Computed values

tetragonal BaO2 (space group I4/mmm) | r²SCAN+rVV10 | formation energy: -2.17 eV per atom; vs experiment: formation enthalpy -634.3 kJ/mol (single crystal, 298 K)
kesterite SnZnNa₂S₄ | r²SCAN+rVV10 | formation energy: -0.98 eV per atom
trigonal BeLi₂O₂ (space group P-3m1) | r²SCAN+rVV10 | formation energy: -2.04 eV per atom
Tl4BSe3Br (space group R3m) | GGA-PBEsol | formation energy: -0.34 eV per atom
YGaAl (space group P-6m2) | DFT-LDA | formation energy: -0.65 eV per atom
B2 KF | r²SCAN | formation energy: -2.87 eV per atom; vs experiment: KF (Fm-3m): formation enthalpy -567.3 kJ/mol (298 K)
CuAl2-type Sn₂Fe | r²SCAN | formation energy: 0.12 eV per atom
hexagonal Co₂Y₂I (space group P6₃/mmc) | r²SCAN+rVV10 | formation energy: -0.58 eV per atom
orthorhombic CuAc₂RbTeSe₃ (space group Cmcm) | r²SCAN | formation energy: -1.73 eV per atom
Bi2CdTe4 (space group R-3m) | optB86b-vdW | formation energy: -0.25 eV per atom
rhombohedral CdBa₅C₁₂O₁₂N₁₂ (space group R-3) | r²SCAN+rVV10 | formation energy: -1.31 eV per atom
orthorhombic In₄Cd₅Ag₂Se₁₂ (space group I222) | r²SCAN+rVV10 | formation energy: -0.64 eV per atom
rhombohedral ZnAsSe₃ (space group R-3) | r²SCAN+rVV10 | formation energy: -0.26 eV per atom
tetragonal NiLaN (space group P4₂/mmc) | r²SCAN | formation energy: -0.95 eV per atom
LiCuSn2 (space group P-3m1) | r²SCAN | formation energy: -0.11 eV per atom
trigonal Hf₂GaSr₂N₅ (space group P3m1) | r²SCAN+rVV10 | formation energy: -1.44 eV per atom